First-principles data

Pd3Mg2Y3(0001) surface in P63/mcm by r²SCAN → E_vac − E_F 3.4 eV
Co2YB2(105) surface in I4/mmm, without spin polarization by r²SCAN → E_vac − E_F 3.3 eV
Ag2CuCa3(101) surface in Pnma by r2SCAN+rVV10 → E_vac − E_F 2.9 eV
SrRhPb in Pnma, (201) surface by r²SCAN → E_vac − E_F 3.1 eV
Al2InPd5(101) surface in I4/mmm by r²SCAN → E_vac − E_F 4.5 eV
InCd2Cu2(01-12) surface in P-3m1 by r²SCAN → E_vac − E_F 4.2 eV
Zr2Hf2N3(31-1) surface in C2/m by r2SCAN+rVV10 → E_vac − E_F 3.0 eV
Au3Mg2(112) surface in I4/mmm by r²SCAN → E_vac − E_F 4.2 eV
Ni9Mg2Pr(0001) surface in R-3m by r²SCAN → E_vac − E_F 3.5 eV
Sc5Ge3(10-12) surface in P63/mcm by r²SCAN → E_vac − E_F 3.7 eV
Pu2Tl3 in I4/mmm, (105) surface by r²SCAN → E_vac − E_F 3.5 eV
Hf3BaN4(0001) surface in P63/mmc by r²SCAN → E_vac − E_F 2.8 eV
Co3Ge5Si(112) surface in C2/m by r²SCAN → E_vac − E_F 4.5 eV
PtZnBi in F-43m, (110) surface by r²SCAN → E_vac − E_F 4.4 eV
Ag3SnTe4 in I-42m, (001) surface by r2SCAN+rVV10 → E_vac − E_F 5.5 eV
Heusler InAg2La(110) surface by r²SCAN → E_vac − E_F 3.4 eV
CuPtCa(101) surface in Pnma by r2SCAN+rVV10 → E_vac − E_F 3.1 eV
Ga3AuMg3(110) surface in C2/m by r²SCAN → E_vac − E_F 3.6 eV
Hf3Sc2N4(010) surface in C2/m by r²SCAN → E_vac − E_F 2.6 eV
CdAg2Th(211) surface in Fm-3m by r²SCAN → E_vac − E_F 3.5 eV
Ga3Zr5(001) surface in I4/mcm by r²SCAN → E_vac − E_F 3.7 eV
half-Heusler PdMgSb(110) surface by r²SCAN → E_vac − E_F 4.5 eV
Cu3RhMg2(02-21) surface in R-3m by r2SCAN+rVV10 → E_vac − E_F 4.1 eV
Sc2LaSi4(110) surface in Immm by r²SCAN → E_vac − E_F 3.8 eV